DFT results

compound	symmetry	system	theory	calculated band gap [eV]
ordered In0.6Al0.4P0.4As0.6	R3m, rhombohedral	-1% biaxial strain in the (0001) plane	B3LYP	1.2
TiPd2	I4/mmm	-3% uniaxial strain along [001]	HSE	0.0